Simulation summary

- oxygen vacancy (V_O) close to the interface between amorphous Al2O3 and amorphous InGaZn4O7, 0.4 Å into the amorphous Al2O3 from interface 2, at a site bonded to 2 Al + 1 In: hybrid DFT (HSE06) (remark: one site in one model; one charge is only metastable; a nearby site is lower; a lower state of another sort isn't counted; includes a wider rearrangement of the stack; not converged with the cell's size; an unsure charge correction; a lower structure may be missing; this method missed its lab check; includes rebonding) configuration coordinate displacement ΔQ for the +2/0 transition 27.1 amu^½ Å
- amorphous Ga2O3, Ga atom (neighbours O at 1.82, 1.84, 1.87 and 1.88 Å; nearest metal Ga at 2.91 Å; 4.51 Å from the defect) at an O vacancy (charge +1; the missing O was bonded to 4 Ga; nearest metals Ga at 1.7 Å, Ga at 2.1 Å, Ga at 2.2 Å, Ga at 2.3 Å and Ga at 3.3 Å): DFT (r2SCAN) (remark: a learned potential made the glass; this form is never the stable one in HSE06) N_s↑ − N_s↓ in the atom's PAW sphere 0.003 electrons, p-orbital spin population in the atom's PAW sphere 0.004 electrons, on-site d spin population (PAW sphere) 0.002 electrons
- single gas-phase pair of neutral Li and Mn atoms, lowest electronic state found, the interaction energy over the bare nuclei's repulsion: scalar-relativistic r2SCAN (remark: not checked against measurements) screening function at an interatomic distance of 0.3 Å 0.196, screening function at an interatomic distance of 0.35 Å 0.155, screening function at an interatomic distance of 0.4 Å 0.125, screening function at an interatomic distance of 0.45 Å 0.102, screening function at an interatomic distance of 0.5 Å 0.0847, screening function at an interatomic distance of 0.6 Å 0.0601
- wurtzite-structured AlN(0001) thin film with boron-terminated TiB2(0001) top and bottom electrodes shorted together, 8 cation planes thick, AlB2-type TiB2 strained to fit the film, abrupt single-domain model: LDA on r2SCAN+rVV10 geometries (remark: the same calculation in r2SCAN+rVV10 missed its lab check; includes any change in the interface's bonding) change in electron Schottky barrier height on polarization reversal (P away from minus toward the electrode) -1.16 eV
- amorphous phase of In-Ga-Zn-O with 1:1:2 cation stoichiometry, O atom (neighbours Ga at 1.80 Å (which has 4 O), Ga at 1.86 Å (4 O), Zn at 1.96 Å (4 O); 3.42 Å from the defect) at interstitial H (charge -1; as H on metal; nearest metals Zn at 1.7 Å, Zn at 1.8 Å, Ga at 2.2 Å, Zn at 2.9 Å and Zn at 3.1 Å): DFT (r2SCAN) (remark: such values missed their lab check; a learned potential made the glass; usually not the lowest form at this charge; includes a lasting rearrangement of the glass) NQCC C_Q for ¹⁷O 4.34 MHz, asymmetry η_Q of the quadrupole coupling tensor 0.87
- CaF2(111), ligand transfer F* + AlCl(CH3)2 → Cl* + AlF(CH3)2, which hands Cl to a top Ca atom (originally bonded to 7 F), 1.52 nm² cell: r2SCAN+rVV10 chlorine-calcium distance in the transition-state geometry, for the bond that forms 3.89 Å, aluminum-fluorine distance in the transition-state geometry, for the bond that forms 1.74 Å, aluminum-chlorine distance in the transition-state geometry, for the bond that breaks 2.61 Å, F–Ca separation at the saddle point (shortest of 3 bonds broken in the reaction) 3.50 Å, F–Ca separation at the saddle point (longest of 3 bonds broken in the reaction) 6.98 Å, ω_imag at the TS, lower bound on its absolute value 92 cm⁻¹
- reaction Rh(CH2CHCH2)(CO)2(g) + 2 N2O(g) → Rh(s) + CO2(g) + C2H2(g) + 2 CO(g) + 3/2 H2(g) + 2 N2(g): ωB97M(2) with measured sublimation enthalpies (remark: the same calculation in ωB97M-V missed its lab check) ΔH_rxn(298 K) -3.35 eV
- amorphous SiO2 film surface with an areal OH density of 4.1/nm², MoF6 adsorbed on a full inhibitor layer of butylphosphonic acid (bound by BuPO3H2 + OH* → PC4H10O3* + H2O; 3.4 per nm²), less one molecule per cell,, 1.45 nm² cell, gas at 10 Pa: transition-state theory on r2SCAN+rVV10 (remark: not checked against measurements; one patch of a glass that a learned potential made; the slab has a lower form; with estimated vibrations) log10 of the equilibrium fractional coverage by the intact molecule at 400 °C, ignoring reactions -6.3
- vapor-phase SiH2Cl2 addition to MoOF4 producing Mo(SiH2ClO)ClF4: ωB97M-V//ωB97X-D3(BJ) (remark: not checked against measurements) ΔH‡ (298 K, singlet path, vs. separated reactants) 117.2 kJ mol⁻¹
- nitrogen incorporated in place of oxygen in an amorphous oxide of In, Ga and Zn in the atomic ratio 5:1:6, mean over sites, Fermi level at the conduction band minimum, against ½N2 and ½O2: HSE06 (relaxed in HSE06) (remark: a learned potential made the glass; not checked against measurements, and a related check on crystals missed) ΔE_f (charge +1) 5.16 eV, ΔE_f (charge 0) 4.66 eV, ΔE_f (charge -1) 4.12 eV
- the gas-phase dissociative electron attachment e⁻ + GeF4(thf) → GeF3(thf) + F⁻, thf: tetrahydrofuran: ωB97M-V//ωB97X-D3(BJ) (remark: not checked against measurements) thermochemical threshold at 0 K 1.90 eV
- the reaction CH3CHCH3* → CH3CCH3* + H* on W(110): rev-vdW-DF2 (remark: not checked against measurements) Δ_rE for separately adsorbed species -0.47 eV